Crystal & Method & Result \\
\hline
MoH2 adsorbed on Si-terminated tetragonal MoSi2(112) & rev-vdW-DF2 & shortest Mo–Si bond length between adsorbate and surface 2.40 angstrom; shortest Mo_ads–Mo_surf distance 3.22 angstrom; shortest H–Si bond length between adsorbate and surface 1.72 angstrom; longest Mo-H bond length in the adsorbate 1.93 angstrom \\
MoO$_{2}$Cl on the Si-terminated (110) surface of Mo$_{5}$Si$_{3}$ & rev-vdW-DF2 & shortest Mo–Si bond length between adsorbate and surface 2.40 angstrom; shortest Mo_ads–Mo_surf distance 2.72 angstrom; shortest Cl–Mo bond length between adsorbate and surface 2.51 angstrom; shortest O–Si bond length between adsorbate and surface 1.68 angstrom; shortest O–Mo bond length between adsorbate and surface 2.03 angstrom; Mo–Cl bond distance in the adsorbate 2.80 angstrom \\
MoO2Cl2 adsorbed on Si-terminated Mo3Si(110) & rev-vdW-DF2 & shortest Mo–Si bond length between adsorbate and surface 2.37 angstrom; shortest Mo_ads–Mo_surf distance 2.69 angstrom; shortest Cl–Mo bond length between adsorbate and surface 2.76 angstrom; shortest O–Si bond length between adsorbate and surface 1.70 angstrom; shortest O–Mo bond length between adsorbate and surface 2.20 angstrom; Mo–Cl bond distance in the adsorbate 2.54 angstrom \\